First-principles data

Compound & Symmetry & System & Theory & Theoretical band-gap energy [eV] \\
\hline
TaScN₂O & Pmc2₁ & on the lattice of YTaN2O & MS-B86bl & 1.41 \\